Calculated properties

Within HSE06, BiAs7Se12 [Pm] (remark: doubtful: the cell and its end members may not have kept one structure) is found to have a mixing enthalpy with respect to Pnma Bi2Se3 and Pnma As2Se3 of 10.33 meV per atom.

Within OFR2, a neutral vacant Zn site (site 4 of 4) in HgZn4S4Se [Cm, #8] (calculated in a cell of 30 atoms) (remark: doubtful: the moment doesn't fit the electron count, so bands are partly filled on this k-mesh) is found to have a net spin magnetisation per cell of 1.56 μB and a maximum spin magnetic moment on a single atom of 0.182 μB.

HfZrPtS6 [P3m1, #156] was studied in r²SCAN+D3(BJ), where its cell length a equals 3.608 Å and its cell length c equals 16.91 Å.

Within PET-OMat-S (machine-learned potential), the LaIr2GaGe (100) surface [P4/nmm, #129] (film 10.5 angstroms in thickness) is found to have a surface energy γ of 1.2 J m-2.

RhCu2Al4 [Cmmm] was studied in r2SCAN, where its mean density of states in a window of roughly ±0.4 eV centred on EF equals 0.215 states/eV per atom.

Within LDA, Zr2TiS3Se3 [Cm] (remark: doubtful: the gap is so narrow that the bands may be crossed or inverted) is found to have a calculated band-gap energy of 0.1 eV.

A neutral La antisite on the Y site in La5Y3Sb8 [R-3m, #166] (calculated in a cell of 32 atoms) was studied in HSE06, where its calculated HOMO-LUMO energy gap ΔEHL equals 0.000 eV.

Within LDA, Se-site Br (8-fold site) in CmSe2 [P4/nmm, #129] (sublattice concentration 1/16) (remark: doubtful) is found to have a net spin magnetisation per cell of 55.3 μB.